Simulation summary

| formula | symmetry | case | method | result |
|---|---|---|---|---|
| PbSnTe2 | R3m | (11-20) surface, 8.8 Å film | HSE | average nearest-neighbor distance 2.963 angstrom; slab thickness between the outermost nuclei 6.604 angstrom; minimum nearest-neighbour distance 2.878 angstrom |
| monoclinic Ta₂SnO₆ | C2/m, No. 12 | (010) slab, 5.8 Å thin film | HSE | average nearest-neighbor distance 1.903 angstrom; slab thickness between the outermost nuclei 4.637 angstrom; minimum nearest-neighbour distance 1.775 angstrom |
| monoclinic NbW₄S₅Se₅ | Cm, No. 8 | 2D sheet, number of layers: 1 | r2SCAN+D3(BJ) | average nearest-neighbor distance 2.444 angstrom; thickness between the outermost atoms 3.610 angstrom; unit-cell edge length a 3.276 angstrom; b-axis length 28.35 angstrom |
| Ta₄Au | - | (001)-oriented film, roughly 11 Å in thickness, a {110} face of the cubic parent, outermost tantalum substituted with niobium | GGA-PBEsol | average nearest-neighbor distance 2.774 angstrom; thickness between the outermost atoms 8.846 angstrom; nearest-neighbor distance between a substituted site and the rest of the film 2.761 angstrom |
| hexagonal yttrium fluoroselenide | P6₃/mmc, No. 194 | (101̄0) slab, 10.5 Å thin film | HSE | average nearest-neighbor distance 2.443 angstrom; slab thickness between the outermost nuclei 10.68 angstrom; minimum nearest-neighbour distance 1.971 angstrom |
| cubic CaPtGe | P2₁3, No. 198 | (001) slab, 12.9 Å thin film | r²SCAN | average nearest-neighbor distance 2.602 angstrom; slab thickness between the outermost nuclei 12.15 angstrom; minimum nearest-neighbour distance 2.364 angstrom |
| MgHfNi2Bi2 | I-42d | (110) surface, 4.4 Å film | GGA-PBEsol | average nearest-neighbor distance 2.506 angstrom; slab thickness between the outermost nuclei 2.879 angstrom; minimum nearest-neighbour distance 2.360 angstrom |
| hexagonal Ti₆ZnTe₂ | P6̄2m, No. 189 | (101̄0) slab, 18.3 Å thin film | r²SCAN | average nearest-neighbor distance 2.652 angstrom; slab thickness between the outermost nuclei 16.61 angstrom; minimum nearest-neighbour distance 2.481 angstrom |